First-principles data

Crystal & Symmetry & System & Functional & Remark & Result \\
\hline
V3Fe(1 1 0) surface & Pm-3n, No. 223 & outermost layer a half layer of V, subsurface V and Fe & DFT-r2SCAN & - & mean of the two principal surface stresses (tension positive) 0.8 N/m \\
Tb3Pd7P4(0 1 0) surface & C2/m, No. 12 & outermost layer Tb3Pd7P4, subsurface Tb3Pd7P4 & DFT-r2SCAN & - & mean of the two principal surface stresses (tension positive) 0.4 N/m \\
V4WMo3(0 1 0) surface & Pmmm, No. 47 & outermost layer V2WMo, subsurface V2Mo2 & DFT-r2SCAN & - & electron work function 4.76 eV \\
C15 HfNi2 & Fd-3m & (111) surface, ending in half a plane of Hf over Ni & DFT-r2SCAN & - & electron work function 4.38 eV \\
Na2Ba2UO2S4 & P-1, No. 2 & nitrogen at the oxygen position & r²SCAN with HSE06 band edges & further charges may be stable & number of unpaired electrons in the 0 charge state 1; number of unpaired electrons in the -1 charge state 0.00 \\
α-quartz SiO2 & P3221 & Hf on Si's site next to a vacancy of Si & DFT-r2SCAN & the host may rearrange around Hf_Si–v_Si(-1); Hf_Si–v_Si can rearrange into a lower defect & pairing energy for (Hf_Si–V_Si)′ from Hf_Si× + V_Si′ (positive means attraction) 4.19 eV \\
Sc0.5Zr0.5Ni2Sn & Fm-3m & random alloy & DFT-r2SCAN & - & mean nearest-neighbor Sc–Ni bond distance 2.73 Å; mean nearest-neighbor Zr–Ni bond distance 2.68 Å \\
BaMoF6(1 -1 0) surface & P-1, No. 2 & outermost layer F, subsurface F and F, from the bulk band edges & r²SCAN+U & - & electron affinity χ 5.09 eV \\
monoclinic silicon diphosphate(0 0 1) surface & - & outermost layer O, subsurface P, from the bulk band edges & DFT-r2SCAN & - & electron affinity χ 4.15 eV \\
C10H18Cu2N4O10(0 1 0) surface & P-1, No. 2 & outermost layer a half layer of H, subsurface a half layer of H and O & r²SCAN+rVV10 & - & specific surface energy 0.24 J m-2 \\
TaNbS4 & Pm, No. 6 & - & r²SCAN+rVV10 & - & total magnetic moment per atom 0.00 Bohr magnetons per atom \\
HfTi2Pd4Sb4 & I-42m & (101) surface, ending in half a plane of Sb over Pd & DFT-r2SCAN & - & electron work function 4.36 eV \\
hexagonal gallium mononitride & - & complex of carbon at the nitrogen position and a vacancy on the gallium sublattice & DFT-r2SCAN & C_N–v_Ga(+2) can rearrange into a lower defect; C_N–v_Ga can rearrange into a lower defect & pairing energy for (C_N–V_Ga)•• from C_N• + V_Ga• (positive means attraction) 4.26 eV \\
breyite (monocalcium silicate) & - & chlorine at the oxygen position, Wyckoff 2i, at 0.41 0.38 0.41 in direct coordinates & r²SCAN with HSE06 band edges & - & zero-phonon line energy E_ZPL for capture of a hole by the defect with charge -1 4.32 eV; Franck–Condon shift for hole capture at charge -1 1.62 eV; mean energy of the phonons coupled to hole capture by a centre of charge -1 64 meV; lower-bound estimate of the Huang–Rhys parameter S for hole trapping in charge state -1 25.4; classical energy barrier for hole capture by multiphonon emission at charge -1 1.12 eV; emission peak energy for radiative hole capture in charge state -1 2.70 eV \\
rhombohedral moly disulfide & - & vacancy on the sulfur sublattice, Wyckoff site 3a, x = 0, y = 0, z = 0.42 & DD-RSH-CAM & - & (0/-) thermodynamic transition level above the valence band edge 0.76 eV; (0/-) thermodynamic transition level below the conduction band edge 0.59 eV \\
HfO2 & - & O migration by the vacancy mechanism, monoclinic, charge +2 & RPA+ on HSE06's orbitals & not checked against measurements & activation energy for one hop over the second-shortest distance (2.57 Å) 1.03 eV \\